Relaxed structures from a DFT study of the reaction H2O(g) → OH* + H* (dissociative adsorption; OH goes to the In atom and H to the P atom) at two bonded surface atoms (bare In and bare P) on clean InP(110)

They can include metastable forms, forms that only their symmetry keeps from distorting, and reference structures, such as a clean host or a free molecule. Many lattices were held, and may come from another functional. Learned potentials proposed many of the starting structures, and made any amorphous part.

A slab (14 H, 30 In, 1 O and 30 P atoms), relaxed in r2SCAN+rVV10 with the first 24 atoms held:
75
Lattice="12.4857 0 0 0 11.7716 0 0 0 25" pbc="T T F"
H 0 1.01 6
H 4.162 1.01 6
H 8.324 1.01 6
H 0 6.896 6
H 4.162 6.896 6
H 8.324 6.896 6
H 2.081 3.589 6.261
H 6.243 3.589 6.261
H 10.405 3.589 6.261
H 2.081 9.475 6.261
H 6.243 9.475 6.261
H 10.405 9.475 6.261
In 0 0 7.429
In 4.162 0 7.429
In 8.324 0 7.429
P 2.081 4.414 7.429
P 6.243 4.414 7.429
P 10.405 4.414 7.429
In 0 5.886 7.429
In 4.162 5.886 7.429
In 8.324 5.886 7.429
P 2.081 10.3 7.429
P 6.243 10.3 7.429
P 10.405 10.3 7.429
P 4.162 1.387 9.525
P 8.328 1.385 9.539
P 12.483 1.385 9.539
In 2.08 2.86 9.474
In 6.244 2.858 9.473
In 10.406 2.869 9.487
P 4.162 7.285 9.526
P 8.328 7.275 9.534
P 12.482 7.276 9.533
In 6.249 8.75 9.479
In 2.074 8.751 9.481
In 10.405 8.753 9.481
P 2.083 4.328 11.571
P 6.247 4.32 11.576
P 10.406 4.32 11.6
In 0.001 5.806 11.591
In 4.169 5.809 11.577
In 8.322 5.806 11.594
P 2.078 10.174 11.602
P 6.251 10.172 11.603
P 10.405 10.168 11.611
In 4.166 11.644 11.553
In 8.327 11.662 11.585
In 12.484 11.658 11.583
P 4.166 1.379 13.587
P 0.007 1.388 13.66
P 8.331 1.392 13.661
In 6.236 2.85 13.69
In 2.099 2.852 13.677
In 10.414 2.859 13.733
P 0.026 7.272 13.698
P 4.166 7.296 13.674
P 8.306 7.274 13.701
In 10.41 8.733 13.774
In 2.095 8.795 13.798
In 6.236 8.796 13.803
In 4.167 5.392 15.302
In 8.336 5.364 15.343
In 12.481 5.361 15.34
In 0.01 11.282 15.346
In 8.326 11.284 15.344
In 4.164 11.474 15.485
P 2.104 4.109 15.93
P 6.228 4.111 15.941
P 10.409 4.107 15.986
P 10.41 10.042 15.98
P 2.106 10.089 16
P 6.227 10.097 16.002
H 3.386 2.072 16.911
H 4.922 2.063 16.932
O 4.149 1.473 17.042

A slab (14 H, 30 In, 1 O and 30 P atoms), relaxed in r2SCAN+rVV10 with the first 24 atoms held:
75
Lattice="12.4857 0 0 0 11.7716 0 0 0 25" pbc="T T F"
H 0 1.01 6
H 4.162 1.01 6
H 8.324 1.01 6
H 0 6.896 6
H 4.162 6.896 6
H 8.324 6.896 6
H 2.081 3.589 6.261
H 6.243 3.589 6.261
H 10.405 3.589 6.261
H 2.081 9.475 6.261
H 6.243 9.475 6.261
H 10.405 9.475 6.261
In 0 0 7.429
In 4.162 0 7.429
In 8.324 0 7.429
P 2.081 4.414 7.429
P 6.243 4.414 7.429
P 10.405 4.414 7.429
In 0 5.886 7.429
In 4.162 5.886 7.429
In 8.324 5.886 7.429
P 2.081 10.3 7.429
P 6.243 10.3 7.429
P 10.405 10.3 7.429
P 0.001 1.383 9.544
P 4.165 1.379 9.532
P 8.325 1.39 9.537
In 2.087 2.849 9.458
In 6.24 2.86 9.479
In 10.407 2.864 9.482
P 4.165 7.284 9.527
P 8.329 7.271 9.534
P 12.481 7.282 9.527
In 2.078 8.755 9.484
In 6.252 8.751 9.479
In 10.402 8.758 9.484
P 2.085 4.324 11.551
P 6.253 4.293 11.607
P 10.399 4.305 11.605
In 4.186 5.787 11.561
In 8.316 5.8 11.592
In 12.477 5.786 11.562
P 2.088 10.179 11.602
P 6.258 10.184 11.591
P 10.401 10.2 11.596
In 0.007 11.665 11.599
In 4.176 11.657 11.581
In 8.319 11.688 11.597
P 4.188 1.323 13.65
In 2.135 2.763 13.58
P 0.017 7.316 13.621
P 4.183 7.304 13.633
P 0.011 1.369 13.706
P 8.33 1.382 13.704
In 6.223 2.827 13.748
In 10.417 2.843 13.739
P 8.302 7.304 13.67
In 10.395 8.771 13.75
In 2.116 8.811 13.802
In 6.227 8.842 13.803
In 8.319 5.412 15.313
In 4.405 5.486 15.312
In 12.289 5.499 15.296
In 0.035 11.228 15.384
In 8.29 11.252 15.385
P 2.104 4.419 15.597
In 4.119 11.581 15.731
P 6.303 4.091 16.022
P 10.373 4.123 16.002
P 2.104 10.01 16.01
P 10.399 10.025 15.979
P 6.193 10.075 16.016
H 2.154 3.485 16.661
O 3.853 1.427 16.973
H 4.153 1.281 17.875

A slab (14 H, 30 In, 1 O and 30 P atoms), relaxed in r2SCAN+rVV10 with the first 24 atoms held:
75
Lattice="12.4857 0 0 0 11.7716 0 0 0 25" pbc="T T F"
H 0 1.01 6
H 4.162 1.01 6
H 8.324 1.01 6
H 0 6.896 6
H 4.162 6.896 6
H 8.324 6.896 6
H 2.081 3.589 6.261
H 6.243 3.589 6.261
H 10.405 3.589 6.261
H 2.081 9.475 6.261
H 6.243 9.475 6.261
H 10.405 9.475 6.261
In 0 0 7.429
In 4.162 0 7.429
In 8.324 0 7.429
P 2.081 4.414 7.429
P 6.243 4.414 7.429
P 10.405 4.414 7.429
In 0 5.886 7.429
In 4.162 5.886 7.429
In 8.324 5.886 7.429
P 2.081 10.3 7.429
P 6.243 10.3 7.429
P 10.405 10.3 7.429
P 0 1.384 9.544
P 4.164 1.381 9.529
P 8.325 1.391 9.538
In 2.086 2.851 9.458
In 6.24 2.86 9.479
In 10.406 2.865 9.485
P 4.165 7.285 9.526
P 8.329 7.27 9.535
P 12.479 7.284 9.526
In 2.077 8.754 9.484
In 6.253 8.751 9.479
In 10.399 8.759 9.484
P 2.082 4.328 11.549
P 6.251 4.294 11.607
P 10.398 4.308 11.607
In 4.184 5.789 11.561
In 8.313 5.802 11.596
In 12.476 5.792 11.562
P 2.085 10.179 11.602
P 6.256 10.183 11.593
P 10.398 10.201 11.595
In 0.005 11.666 11.599
In 4.174 11.655 11.575
In 8.316 11.689 11.598
P 4.181 1.326 13.638
In 2.129 2.768 13.577
P 0.014 7.322 13.623
P 4.18 7.306 13.635
P 0.007 1.371 13.704
P 8.327 1.382 13.704
In 6.218 2.825 13.747
In 10.412 2.844 13.739
P 8.297 7.305 13.675
In 10.388 8.776 13.75
In 2.116 8.817 13.808
In 6.223 8.846 13.81
In 8.314 5.411 15.32
In 4.398 5.483 15.308
In 12.283 5.5 15.292
In 0.031 11.233 15.385
In 8.288 11.257 15.39
P 2.099 4.415 15.599
In 4.115 11.598 15.725
P 6.296 4.089 16.02
P 10.371 4.121 16.003
P 2.105 10.022 16.014
P 10.397 10.027 15.981
P 6.186 10.087 16.02
H 2.157 3.471 16.654
O 3.839 1.464 16.941
H 4.169 1.354 17.839

A slab (14 H, 30 In, 1 O and 30 P atoms), relaxed in r2SCAN+rVV10 with the first 24 atoms held:
75
Lattice="12.4857 0 0 0 11.7716 0 0 0 25" pbc="T T F"
H 0 1.01 6
H 4.162 1.01 6
H 8.324 1.01 6
H 0 6.896 6
H 4.162 6.896 6
H 8.324 6.896 6
H 2.081 3.589 6.261
H 6.243 3.589 6.261
H 10.405 3.589 6.261
H 2.081 9.475 6.261
H 6.243 9.475 6.261
H 10.405 9.475 6.261
In 0 0 7.429
In 4.162 0 7.429
In 8.324 0 7.429
P 2.081 4.414 7.429
P 6.243 4.414 7.429
P 10.405 4.414 7.429
In 0 5.886 7.429
In 4.162 5.886 7.429
In 8.324 5.886 7.429
P 2.081 10.3 7.429
P 6.243 10.3 7.429
P 10.405 10.3 7.429
In 10.406 8.728 9.45
P 0.004 1.38 9.546
P 4.163 1.385 9.53
P 8.315 1.387 9.535
In 2.087 2.861 9.459
In 6.235 2.874 9.483
In 10.404 2.858 9.481
P 0.015 7.294 9.513
P 8.317 7.281 9.528
In 6.222 8.75 9.488
In 2.118 8.751 9.488
P 4.17 7.243 9.566
P 2.099 4.386 11.515
In 4.17 11.629 11.55
In 8.318 11.601 11.531
P 10.401 4.335 11.588
P 6.226 4.352 11.581
In 8.306 5.815 11.587
In 12.481 5.816 11.553
P 2.099 10.144 11.636
P 6.231 10.133 11.643
P 10.403 10.145 11.562
In 0.005 11.611 11.563
In 4.176 5.922 11.76
In 2.031 2.792 13.466
P 8.39 1.314 13.592
P 12.463 1.335 13.643
P 4.172 1.435 13.566
In 6.34 2.79 13.593
P 0.053 7.392 13.602
In 10.416 2.842 13.684
P 8.238 7.322 13.681
In 10.364 8.763 13.738
In 2.297 8.736 13.847
In 6.035 8.73 13.871
P 4.156 7.024 14.024
In 12.197 5.591 15.224
In 8.311 5.437 15.298
In 0.017 11.218 15.338
In 8.277 11.269 15.341
In 4.122 11.634 15.563
P 1.864 4.182 15.705
P 6.719 3.645 16.045
P 10.377 4.116 15.961
P 10.381 10.029 15.961
P 2.133 10.115 16.008
P 6.158 10.164 16.012
In 4.287 3.738 16.095
H 1.361 3.094 16.465
O 4.012 1.696 16.856
H 4.506 1.567 17.676

A slab (14 H, 30 In, 1 O and 30 P atoms), relaxed in r2SCAN+rVV10 with the first 24 atoms held:
75
Lattice="12.4857 0 0 0 11.7716 0 0 0 25" pbc="T T F"
H 0 1.01 6
H 4.162 1.01 6
H 8.324 1.01 6
H 0 6.896 6
H 4.162 6.896 6
H 8.324 6.896 6
H 2.081 3.589 6.261
H 6.243 3.589 6.261
H 10.405 3.589 6.261
H 2.081 9.475 6.261
H 6.243 9.475 6.261
H 10.405 9.475 6.261
In 0 0 7.429
In 4.162 0 7.429
In 8.324 0 7.429
P 2.081 4.414 7.429
P 6.243 4.414 7.429
P 10.405 4.414 7.429
In 0 5.886 7.429
In 4.162 5.886 7.429
In 8.324 5.886 7.429
P 2.081 10.3 7.429
P 6.243 10.3 7.429
P 10.405 10.3 7.429
P 4.163 1.385 9.537
P 8.325 1.394 9.529
P 12.483 1.385 9.537
In 2.081 2.855 9.462
In 6.242 2.864 9.478
In 10.406 2.867 9.483
P 0 7.286 9.527
P 4.164 7.267 9.538
P 8.323 7.269 9.539
In 6.241 8.745 9.476
In 2.092 8.75 9.482
In 10.397 8.752 9.478
P 2.084 4.323 11.552
P 6.246 4.297 11.594
P 10.405 4.306 11.602
In 4.183 5.791 11.602
In 8.317 5.79 11.597
In 12.479 5.793 11.566
P 2.086 10.185 11.603
P 6.255 10.182 11.592
P 10.389 10.197 11.588
In 4.176 11.662 11.581
In 8.314 11.691 11.583
In 12.483 11.659 11.581
In 2.095 2.814 13.616
P 0.002 7.316 13.633
P 4.184 1.383 13.671
P 8.299 1.414 13.665
P 12.484 1.378 13.673
In 10.399 2.855 13.743
P 4.181 7.236 13.679
P 8.317 7.256 13.697
In 6.228 8.745 13.744
In 10.381 8.76 13.734
In 6.222 2.928 13.782
In 2.14 8.741 13.756
In 12.312 5.471 15.299
In 0.007 11.243 15.324
In 4.186 11.263 15.337
In 8.319 11.285 15.315
In 8.291 5.373 15.387
P 2.119 4.444 15.601
In 4.399 5.807 15.796
P 6.248 4.109 16.031
P 10.381 4.111 16.004
P 2.099 10.025 15.982
P 6.261 10.02 15.978
P 10.398 10.029 15.964
H 1.944 3.557 16.692
H 3.684 7.763 17.247
O 4.18 6.957 17.436
